Simulation summary

Mg3ZnCd (space group Cm); LDA; DOS within ~0.4 eV of E_F: 0.317 states/eV per atom
Ca2AgCd (space group Fm-3m); OFR2; volume per atom: 25.5 Å³ per atom
rhombohedral FeAsF6 (space group R-3); LDA (remark: not the ground state); maximum spin magnetic moment on a single atom: 4.067 μB
monoclinic GaAl3As2PSb (space group Pm); LAK; enthalpy of formation: -0.46 eV/atom
monoclinic NaVOCl4 (space group C2); r2SCAN+D3(BJ) (remark: doubtful); conduction-band effective mass: 2.93 m_0
orthorhombic V4MnOs5 (space group Amm2); r²SCAN; theoretical E_g: 0.00 eV
rhombohedral Zr2Ru3Si (space group R-3m); N12; enthalpy of formation: -0.67 eV/atom
monoclinic HfZrSe2Te2 (space group P2/m); LAK (remark: doubtful: it includes the strain energy of another functional's geometry); enthalpy of formation: -1.17 eV/atom